Formula; Symmetry; Case; Theory; Result
MoVAs2; No. 164; (10-10) surface plane, film thickness 11.4 Å; LDA; electron work function 4.9 eV
Ge2NI; No. 31; -; rev-vdW-DF2; hole eff. mass (directional harmonic avg.) 0.437 mₑ
Sn4Pd; No. 68; (110) surface plane, film thickness 8.6 Å; PBEsol; DOS near E_F (about ±0.2 eV) 0.449 states/eV per atom
GeSiO4; No. 4; (001) surface plane, film thickness 7.0 Å; PET-OMat-S (machine-learned potential); surface energy per unit area 1.4 J m⁻²